formula, symmetry, method, remark, result
CaO5Sn2, C2/c, r2SCAN+D3(BJ)-ATM, -, lowest optical phonon at the zone centre (negative if imaginary) -75.10 cm⁻¹; mean electronic relative permittivity 3.742; long-wavelength refractive index (mean over directions) 1.934
ordered Ta0.4Nb0.6, Fmmm, DFT-PBEsol, -, lowest optical phonon at the zone centre (negative if imaginary) 53.87 cm⁻¹
Ba2FeO6Ta, Fm-3m, DFT-PBEsol, not the ground state, lowest optical phonon at the zone centre (negative if imaginary) 119.6 cm⁻¹
F3K3O3W, R3, DFT-r2SCAN, -, lowest optical phonon at the zone centre (negative if imaginary) 72.56 cm⁻¹; mean electronic relative permittivity 2.354; long-wavelength refractive index (mean over directions) 1.534; birefringence (extraordinary less ordinary index) -0.064